DFT results

H in Rh containing 2 ppm Pt at 130 °C was studied in VASP (PBEsol), where its migration barrier equals 0.554 eV, its trap's binding energy equals 0.0132 eV, its log10 of the apparent D in m²/s equals -13.24 and its log10 of the permeability in mol/(m s Pa^½) equals -14.59. BrFe2Y2 (space group P-6m2) was studied in DFT-PBE, where its computed band gap equals 0.00 eV. Within DFT-HSE06, Br6K3Sc (space group P2_1/c) is found to have a net magnetic moment of 0.00 μB/atom. demicheleite-(I) (BiSI) (space group Pnma) was studied in DD-RSH-CAM with spin-orbit coupling, where its computed band gap equals 1.90 eV. Experimentally, it has an optical gap of 1.64 eV (optical absorption). The hydrogen interstitial in beta-vanadium(V) oxide was studied in the study of a defect (r2SCAN+rVV10, against HSE06's band edges, with one trapped carrier's self-interaction removed), where its defect's formation energy in mid-gap, under the growth that favours it equals -0.61 eV. CsPd2Pb (space group P4/nmm) was studied in r2SCAN+rVV10, where its density equals 6.94 g/cm³, its energy above competing phases equals 258 meV/atom, its cohesive energy equals 3.22 eV/atom and its states at Fermi level equals 1.01 per eV per atom. Within DFT-HSE06, Cu3Se2Tl (space group C2/m) is found to have a computed band gap of 0.95 eV. Within r2SCAN+rVV10, AsBaCu (space group P6_3/mmc) is found to have a formation energy of -0.91 eV/atom. IO6Sb (space group R-3) was studied in r2SCAN+rVV10, where its density equals 6.26 g/cm³ and its cohesive energy equals 3.43 eV/atom. Within B3LYP-D3(BJ) energies with OrbMol vibrations in transition-state theory and a hole-coating simulation, GeMe3(NMe2), 320 °C is found to have a log10 of the slower surface's coated share of -7.12. Ir3Ru on Ru(0001) at 160 °C and 10000 Pa was studied in our DFT code (PBE), where its lowest exchange energy with the second layer equals 0.31 eV, its barrier of O + H equals 1.05 eV and its log10 of the cleaning time in seconds equals -1.41. K5N16Nb8Rb3 (space group Pc) was studied in DFT-r2SCAN, where its net magnetic moment equals 0.00 μB/atom.